DFT results

With r2SCAN on r2SCAN+rVV10 geometries, we obtain for a free-standing (111) film of 2 cation layers cut from monoclinic (P21/c) ZrO2 (bare) (remark: not checked against measurements) a surface energy σ (mean of both faces) of 1.31 J m-2, a relative energy with the bulk monoclinic (P21/c) phase set to zero of 1012.3 meV per cation and an unsigned vacuum potential jump ΔV_vac between opposite faces of 0.00 eV.

With r2SCAN+rVV10, we obtain for an unsupported 8-cation-layer Hf0.5Zr0.5O2 (110) slab cleaved from the tetragonal P42/nmc phase (indexed with a = 3.6 Å, b = 3.6 Å, c = 5.2 Å, alternating Hf/Zr layers, coverage of 2 H2O per 26 Å² surface cell on each side) (remark: this method missed its lab check; it may have no barrier to the lower form; only metastable) a surface energy σ (mean of both faces, relative to the crystal and free H2O at 0 K) of -0.24 J m-2 and an adsorption energy per H2O relative to the bare film (negative if favorable) of -1.883 eV.

Calculations on a free-standing (-101) film of 12 cation layers cut from monoclinic (P21/c) HfO2 (bare) with r2SCAN on r2SCAN+rVV10 geometries (remark: not checked against measurements) yield a surface energy σ (mean of both faces) of 1.61 J m-2, a relative energy with the bulk monoclinic (P21/c) phase set to zero of 291.1 meV per cation and an unsigned vacuum potential jump ΔV_vac between opposite faces of 0.00 eV.

Calculations on a free-standing (001) film of 10 cation layers cut from rutile (P42/mnm) SnO2 (bare) with one-shot HSE06 on r2SCAN+rVV10 orbitals and geometries (remark: not checked against measurements) yield a surface energy σ (mean of both faces) of 2.05 J m-2 and a ΔE vs. bulk rutile (P42/mnm) of 576.5 meV per cation.

Calculations on a freestanding (101)-oriented rutile TiO2 (P42/mnm) film 6 cation layers thick (2×1 cell, with 1 × (O replaced by 2 F) on each face per 50 Å² cell) with one-shot HSE06 on r2SCAN+rVV10 orbitals and geometries (remark: not checked against measurements) yield a surface energy σ (mean of both faces, relative to the crystal and free HF and H2O at 0 K) of 0.48 J m-2, a reaction energy relative to the bare film per O replaced by 2 F, consuming HF and releasing H2O (negative if favorable) of -1.942 eV and an ionization energy shift with respect to the bare film (referenced to the bulk band edge, average of both faces) of 0.76 eV.